{"formula": "BaCaO6Ru2", "sg": "Pmn2_1, no. 31", "xc": "PBEsol", "average bond length from Ba to its 8 closest atoms [angstrom]": 2.684}